Calculated properties

Crystal; Symmetry; Method; Result
In5TiZr6; P2/m, #10; DFT (r2SCAN); "zirconium 4d occupation number per atom 3.1; centroid of the occupied Zr 4d PDOS (E_F = 0) -1.47 eV; titanium 3d occupation number per atom 2.8; centroid of the occupied Ti 3d PDOS (E_F = 0) -1.06 eV; indium 5s occupation number per atom 1.1; centroid of the occupied In 5s PDOS (E_F = 0) -6.05 eV"
HoGaO3; Pnma; DFT (r2SCAN); "oxygen 2p occupation number per atom 4.9; occupied O 2p band centre relative to the VBM -1.74 eV"
Rh6VSb; P4/mmm, #123; DFT (r2SCAN); "vanadium 3d occupation number per atom 3.7; centroid of the occupied V 3d PDOS (E_F = 0) -2.44 eV; rhodium 4d occupation number per atom 8.2; centroid of the occupied Rh 4d PDOS (E_F = 0) -2.94 eV; antimony 5s occupation number per atom 1.5; centroid of the occupied Sb 5s PDOS (E_F = 0) -10.43 eV"
RhZr2Si; Pmc21, #26; DFT (r2SCAN); "zirconium 4d occupation number per atom 3.0; centroid of the occupied Zr 4d PDOS (E_F = 0) -2.35 eV; rhodium 4d occupation number per atom 8.3; centroid of the occupied Rh 4d PDOS (E_F = 0) -3.22 eV; silicon 3p occupation number per atom 3.1; centroid of the occupied Si 3p PDOS (E_F = 0) -3.13 eV"